We ran WC on a film with its surfaces parallel to the (110) planes of ordered Sr1.5Ca0.5Zn (approximately 8 Å thick, with Y on the outermost Ca sites) and found that its work function is 1.50 eV.